First-principles data

When AsSe2 (C2/m) is calculated with r2SCAN+D3(BJ), the average distance between As and its 5 nearest neighbours is 2.659 Å.

We ran DFT-PBEsol on Mg2Co4As3P (Amm2) and found that its average distance between As and its 5 nearest neighbours is 2.313 Å.